Simulation summary

At the r2SCAN level, interstitial oxygen in low-density amorphous InGaZnO$_4$ (5.24 g/cm³) (mean of the values at the individual sites) (remark: a learned potential made the glass; not checked against measurements, and a related check on crystals missed) shows a transition level (−2/0) above E$_v$ of 0.49 eV.